First-principles data

Formula & Space group & System & Theory & Remark & Result \\
\hline
BiSnCu$_2$Au$_2$ & I4mm & - & r²SCAN+rVV10 & - & electronic density of states near the Fermi level (within about 0.2 eV) 0.297 states/eV per atom \\
NbMo2 & I4/mmm & - & optPBE-vdW & - & electronic density of states near the Fermi level (within about 0.2 eV) 0.502 states/eV per atom; mean Fermi speed 7.465 10⁵ m/s; G$_{Hill}$ 95.57 GPa; Hill-averaged Young's modulus 251.5 GPa; elastic stiffness c11 401.9 GPa; elastic stiffness c12 142.2 GPa \\
GaCuZr(110) slab & F$\bar{4}$3m & 10.5-Å-thick slab & PBEsol & - & electronic density of states near the Fermi level (within about 0.2 eV) 0.558 states/eV per atom \\
WReSe4 & Pmmn & sheet, 2 layers & LDA & - & electronic density of states near the Fermi level (within about 0.2 eV) 0.447 states/eV per atom \\
Zr2TiN & P63/mmc & (11-20) surface, 7.9 Å film & r²SCAN+D3(BJ) & - & electronic density of states near the Fermi level (within about 0.2 eV) 0.854 states/eV per atom \\
Sn$_2$Zn$_2$Y(001) slab & Cmcm & 4.3-Å-thick slab & r²SCAN & doubtful & electronic density of states near the Fermi level (within about 0.2 eV) 0.624 states/eV per atom \\
YRh2Sn & I4/mmm & (100) surface, 8.9 Å film & r²SCAN & - & electronic density of states near the Fermi level (within about 0.2 eV) 0.362 states/eV per atom \\
ZnPt$_3$V$_2$(110) slab & P4/mmm & 7.7-Å-thick slab & PBEsol & - & electronic density of states near the Fermi level (within about 0.2 eV) 1.028 states/eV per atom \\
GaZnFe$_4$ & C2/m & - & WC & - & electronic density of states near the Fermi level (within about 0.2 eV) 0.391 states/eV per atom; spin polarisation in the vicinity of the Fermi level 17.55 %; max. atomic spin moment m$_s$ 2.259 μB \\
IrRu$_2$Si$_3$ & P4/mmm & - & r²SCAN+SOC & - & electronic density of states near the Fermi level (within about 0.2 eV) 0.489 states/eV per atom \\
YLi$_3$As$_2$ & - & (10$\bar{1}$0)-oriented slab, ca. 11 Å thick, in the ordered crystal's own setting, outermost Li sites occupied by In & vdW-DF-cx & - & electronic density of states near the Fermi level (within about 0.2 eV) 0.277 states/eV per atom \\
PtLaGe$_2$(001) slab & Cmcm & 11.0-Å-thick slab & HISS & - & electronic density of states near the Fermi level (within about 0.2 eV) 0.386 states/eV per atom \\
ordered Hf$_{0.2}$Ti$_{0.8}$N(110) slab & I4/mmm & 6.4-Å-thick slab & AM05 & - & electronic density of states near the Fermi level (within about 0.2 eV) 0.399 states/eV per atom \\
Al$_3$Ag$_4$(110) slab & C2/m & 8.3-Å-thick slab & OFR2 & doubtful & electronic density of states near the Fermi level (within about 0.2 eV) 0.285 states/eV per atom \\
InCu$_2$(001) slab & Cmcm & 10.7-Å-thick slab & HSE06 & - & electronic density of states near the Fermi level (within about 0.2 eV) 0.266 states/eV per atom \\
delta-platinum dibismuthide & - & - & r²SCAN+SOC & doubtful & electronic density of states near the Fermi level (within about 0.2 eV) 0.392 states/eV per atom \\
Zr$_8$CN$_2$(010) slab & C2/m & 3.8-Å-thick slab & PBEsol & - & electronic density of states near the Fermi level (within about 0.2 eV) 1.320 states/eV per atom \\
TbRh2B2C & I4/mmm & - & PBEsol & - & electronic density of states near the Fermi level (within about 0.2 eV) 1.248 states/eV per atom; spin polarisation in the vicinity of the Fermi level -74.99 %; max. atomic spin moment m$_s$ 5.891 μB \\
Rh$_3$TiSc$_2$(110) slab & P4/mmm & 8.8-Å-thick slab & PBEsol & doubtful: the k-mesh, or the interpolation on it, may be too coarse & electronic density of states near the Fermi level (within about 0.2 eV) 0.620 states/eV per atom \\
Al$_5$NiPt$_3$ & P3m1 & - & PBEsol & - & electronic density of states near the Fermi level (within about 0.2 eV) 0.489 states/eV per atom \\
Ag$_2$AsS$_3$(010) slab & Imm2 & 11.4-Å-thick slab & r²SCAN+D3(BJ)-ATM & - & electronic density of states near the Fermi level (within about 0.2 eV) 0.338 states/eV per atom \\
ScNiCu & I4mm & - & HSE06 & - & electronic density of states near the Fermi level (within about 0.2 eV) 0.523 states/eV per atom; mean Fermi speed 4.680 10⁵ m/s \\
Al$_4$YMg & Immm & - & LDA & - & electronic density of states near the Fermi level (within about 0.2 eV) 0.360 states/eV per atom \\
Sc$_3$P(010) slab & Pnma & 8.3-Å-thick slab & PBEsol & - & electronic density of states near the Fermi level (within about 0.2 eV) 1.168 states/eV per atom \\